Computed values

We ran r2SCAN+rVV10 on Cl6K2Th in I4/mmm, #139 (substrate: Si(001)) and found that its epitaxial strain on Si(001) (best simple match) is 17.9 % and its area of the smallest cell lattice-matched to silicon (001) to within 2% is 118 Å².